DFT results

rhombohedral AgSbSe2 [R-3m, No. 166]
functional: WC
remark: doubtful: it includes the strain energy of another functional's geometry
ΔE_f: -0.21 eV per atom
observed: AgSbSe2 (Fm-3m): formation enthalpy = -0.236 eV/atom (298 K, EMF)

FeZn12 [Im-3]
functional: r2SCAN+rVV10
magnetic moment: 0.19 μB/atom